At the r2SCAN level, H at an interstitial site (Hᵢ) in skutterudite PrFe₄As₁₂ (remark: 4f moments left out) shows a binding energy of one added H atom of -0.32 eV, a volume that one added H atom takes up of 2.0 Å³ and a change of the cell's net moment with one H atom added of -0.95 μB.
According to r2SCAN, interstitial H in Hf26N35 (C2/m) has a binding energy of one added H atom of 2.58 eV, a volume that one added H atom takes up of -0.4 Å³ and a change of the cell's net moment with one H atom added of -1.6 μB.
At the r2SCAN level, H at an interstitial site (Hᵢ) in Hf₂WB₆ (R3̄m) shows a binding energy of one added H atom of -2.32 eV, a volume that one added H atom takes up of 4.7 Å³ and a change of the cell's net moment with one H atom added of 0.00 μB.
At the r2SCAN level, H at an interstitial site (Hᵢ) in TiNbCN (P4/mmm) (remark: in a cell of 16 atoms) shows a binding energy of one added H atom of -1.88 eV and a volume that one added H atom takes up of 3.8 Å³.
At the r²SCAN+U level, H at an interstitial site (Hᵢ) in calcite-type iron borate shows a binding energy of one added H atom of -0.31 eV, a volume that one added H atom takes up of 7.0 Å³ and a change of the cell's net moment with one H atom added of 1 μB.
According to r2SCAN, H at an interstitial site (Hᵢ) in CaNiAs₂ (Cmcm) has a binding energy of one added H atom of -0.62 eV, a volume that one added H atom takes up of 5.6 Å³ and a change of the cell's net moment with one H atom added of 0.00 μB.
According to r2SCAN, H at an interstitial site (Hᵢ) in Sc₇Hf₁₂TiMo₄N₂₄ (C2) has a binding energy of one added H atom of -1.71 eV, a volume that one added H atom takes up of 4.3 Å³ and a change of the cell's net moment with one H atom added of 0.73 μB.
According to r2SCAN, H at an interstitial site (Hᵢ) in Au₂InAl₂Sn (P4̄m2) has a binding energy of one added H atom of -1.09 eV, a volume that one added H atom takes up of 8.5 Å³ and a change of the cell's net moment with one H atom added of 0.00 μB.
At the r2SCAN level, H at an interstitial site (Hᵢ) in Co₃Sn₇ (Im3̄m) (remark: in a cell of 20 atoms) shows a binding energy of one added H atom of -0.61 eV and a volume that one added H atom takes up of 6.7 Å³.
At the r2SCAN level, H at an interstitial site (Hᵢ) in ordered W₀.₇₅Mo₀.₂₅ (Fm3̄m) shows a binding energy of one added H atom of -0.83 eV, a volume that one added H atom takes up of 2.9 Å³ and a change of the cell's net moment with one H atom added of 0.00 μB.
At the r2SCAN level, H at an interstitial site (Hᵢ) in HfCu₂Si₂ (I4/mmm) shows a binding energy of one added H atom of -1.60 eV and a volume that one added H atom takes up of 5.3 Å³.
At the r2SCAN level, H at an interstitial site (Hᵢ) in MgIn₃Te₄ (Pm3̄m) shows a binding energy of one added H atom of -1.17 eV, a volume that one added H atom takes up of 11.4 Å³ and a change of the cell's net moment with one H atom added of 0.00 μB.
At the r2SCAN level, H at an interstitial site (Hᵢ) in orthorhombic magnesium silicon nitride (Pna2₁) (remark: in a cell of 32 atoms) shows a binding energy of one added H atom of -2.85 eV and a volume that one added H atom takes up of 2.8 Å³.
At the r2SCAN level, H at an interstitial site (Hᵢ) in ScHf₇Au₈In₈ (F4̄3m) shows a binding energy of one added H atom of -0.35 eV, a volume that one added H atom takes up of 2.0 Å³ and a change of the cell's net moment with one H atom added of 0.00 μB.
According to r2SCAN, H at an interstitial site (Hᵢ) in ZrTaC₂ (R3̄m) (remark: in a cell of 12 atoms) has a binding energy of one added H atom of -1.40 eV and a volume that one added H atom takes up of 2.8 Å³.
According to r2SCAN, H at an interstitial site (Hᵢ) in Yb₆Cu₂₂Zn (Fm3̄m) has a binding energy of one added H atom of 1.08 eV, a volume that one added H atom takes up of -3.4 Å³ and a change of the cell's net moment with one H atom added of 0.00 μB.
At the r2SCAN level, interstitial H in Ru2B3 (P63/mmc) shows a binding energy of one added H atom of -1.32 eV, a volume that one added H atom takes up of 3.4 Å³ and a change of the cell's net moment with one H atom added of 0.00 μB.
At the r2SCAN level, H at an interstitial site (Hᵢ) in L12 triiron aluminide shows a binding energy of one added H atom of 0.13 eV, a volume that one added H atom takes up of 2.0 Å³, a change of the cell's net moment with one H atom added of -0.14 μB and a net moment lost on adding one H atom of 0.14 μB.
According to r2SCAN, H at an interstitial site (Hᵢ) in ScV₅C₅ (P2/m) has a binding energy of one added H atom of 1.25 eV, a volume that one added H atom takes up of 0.4 Å³ and a change of the cell's net moment with one H atom added of 0.00 μB.
According to r2SCAN, H at an interstitial site (Hᵢ) in W₄CuSi₇ (P4mm) has a binding energy of one added H atom of -0.31 eV, a volume that one added H atom takes up of 2.5 Å³ and a change of the cell's net moment with one H atom added of 0.00 μB.
According to r2SCAN, H at an interstitial site (Hᵢ) in ZrNb₂C₃ (C2/m) has a binding energy of one added H atom of -1.44 eV, a volume that one added H atom takes up of 3.8 Å³ and a change of the cell's net moment with one H atom added of 0.00 μB.
At the r2SCAN level, interstitial H in Pt3InGa5 (Imm2) shows a binding energy of one added H atom of -0.72 eV, a volume that one added H atom takes up of 2.9 Å³ and a change of the cell's net moment with one H atom added of 0.00 μB.
According to r²SCAN+rVV10, H at an interstitial site (Hᵢ) in Sc₃SbTe₃ (I4₁32) has a binding energy of one added H atom of -1.11 eV, a volume that one added H atom takes up of 4.1 Å³ and a change of the cell's net moment with one H atom added of 0.00 μB.
At the r2SCAN level, H at an interstitial site (Hᵢ) in Ga₂AlP₃ (P3m1) shows a binding energy of one added H atom of -2.04 eV and a volume that one added H atom takes up of 10.1 Å³.
At the r2SCAN level, H at an interstitial site (Hᵢ) in Os₃Ir₂ZnSi₄ (R3̄m) (remark: in a cell of 30 atoms) shows a binding energy of one added H atom of -1.44 eV and a volume that one added H atom takes up of 5.6 Å³.
At the r2SCAN level, H at an interstitial site (Hᵢ) in ScTa₅C₆ (C2/m) shows a binding energy of one added H atom of -1.71 eV, a volume that one added H atom takes up of 3.2 Å³ and a change of the cell's net moment with one H atom added of 0.00 μB.
At the r2SCAN level, H at an interstitial site (Hᵢ) in ditungsten boride (I4/mcm) shows a binding energy of one added H atom of -0.82 eV, a volume that one added H atom takes up of 2.3 Å³ and a change of the cell's net moment with one H atom added of 0.00 μB.
According to LDA, interstitial H in SrRh6As4 (P-6m2) has a binding energy of one added H atom of -0.41 eV, a volume that one added H atom takes up of 3.1 Å³ and a change of the cell's net moment with one H atom added of 0.00 μB.
According to r2SCAN, interstitial H in Co2FeSi (Fm-3m) (remark: in a cell of 16 atoms) has a binding energy of one added H atom of -1.61 eV and a volume that one added H atom takes up of 4.0 Å³.
According to r²SCAN+rVV10, interstitial H in BeTe (F-43m) has a binding energy of one added H atom of -2.03 eV, a volume that one added H atom takes up of 7.5 Å³ and a change of the cell's net moment with one H atom added of 0.00 μB.
According to r2SCAN, H at an interstitial site (Hᵢ) in ordered W₀.₃₇₅Mo₀.₆₂₅ (Pmm2) has a binding energy of one added H atom of -0.58 eV, a volume that one added H atom takes up of 3.2 Å³ and a change of the cell's net moment with one H atom added of 0.00 μB.
According to r2SCAN, H at an interstitial site (Hᵢ) in ScCo₂P₂ (I4/mmm) has a binding energy of one added H atom of -1.05 eV, a volume that one added H atom takes up of 2.9 Å³ and a change of the cell's net moment with one H atom added of 0.16 μB.